DFT results

BiZrNbO6 [Pna21] by HSEsol -> electronic permittivity 5.27, lowest optical vibration at Γ 29 cm⁻¹, highest vibration at Γ, with the longitudinal shift 859 cm⁻¹
Sr4CrV3O12 [Cmmm] by HSE06, on the structure from r2SCAN+U -> electronic permittivity 6.16
FeMoO3 [R-3] by HSE06, on the structure from r2SCAN+U -> electronic permittivity 8.21
CsHgBSe3 [Cmcm] by HSEsol -> electronic permittivity 4.15, lowest optical vibration at Γ -29 cm⁻¹, highest vibration at Γ, with the longitudinal shift 822 cm⁻¹
TiSnO3 [R3m] by HSE06 -> electronic permittivity 6.16, lowest optical vibration at Γ 115 cm⁻¹, highest vibration at Γ, with the longitudinal shift 733 cm⁻¹
Rb2Mg3Te4 [Pm] by r2SCAN -> electronic permittivity 4.52
Sc6Si10O29 [P-1] by r2SCAN -> electronic permittivity 3.13, lowest optical vibration at Γ 48 cm⁻¹, highest vibration at Γ, with the longitudinal shift 1227 cm⁻¹
PbTi2GeO6 [R3] by r2SCAN -> electronic permittivity 5.50, lowest optical vibration at Γ 57 cm⁻¹, highest vibration at Γ, with the longitudinal shift 734 cm⁻¹
Na2BiSbSe4 [P21/m] by r2SCAN -> electronic permittivity 9.59, lowest optical vibration at Γ 37 cm⁻¹, highest vibration at Γ, with the longitudinal shift 205 cm⁻¹, mean frequency of the polar vibrations 51 cm⁻¹
La2Be2O5 [C2/c] by r2SCAN -> electronic permittivity 4.23, lowest optical vibration at Γ 56 cm⁻¹, highest vibration at Γ, with the longitudinal shift 909 cm⁻¹, mean frequency of the polar vibrations 76 cm⁻¹
MgZn4Te5 [I-4] by HSEsol -> electronic permittivity 6.90, lowest optical vibration at Γ 62 cm⁻¹, highest vibration at Γ, with the longitudinal shift 271 cm⁻¹
CaMgMn2O4 [Cmmm] by HSE06, on the structure from r2SCAN -> electronic permittivity 3.95
CdTiO3 [Pnma] by r2SCANh -> electronic permittivity 5.92, lowest optical vibration at Γ -109 cm⁻¹, highest vibration at Γ, with the longitudinal shift 799 cm⁻¹
Ba7SrCaSi12O15(CN2)6N8 [P1] by PBE0 -> electronic permittivity 3.00, lowest optical vibration at Γ 16 cm⁻¹, highest vibration at Γ, with the longitudinal shift 2336 cm⁻¹